Computed values

PBE+D3(BJ) predicts that Pt1 S1 Te1 (Cm) has a volume of 21.2 Å³ per atom.
r2SCAN gives F12 Li3 Na1 V2 (P1) a max. atomic spin moment m$_{s}$ of 0.960 μB.
PET-MAD-S 1.6 (machine-learned potential) gives C1 N2 Ti2 V1 (C2) (C2 configuration) a Voigt–Reuss–Hill shear modulus of 156.3 GPa, an E$_{VRH}$ of 391.4 GPa, a highest zone-center phonon frequency of the computed cell of 662.0 cm^-1, an energy relative to the ordered Immm structure of -9.191 meV per atom, a ν$_{VRH}$ of 0.252 and a longitudinal wave speed c$_{L}$ in a polycrystal of 9.281 km s⁻¹.
AM05 gives Sc4IrPtGa2 (R-3m) (remark: doubtful: it includes the strain energy of another functional's geometry) a heat of formation of -0.84 eV atom⁻¹.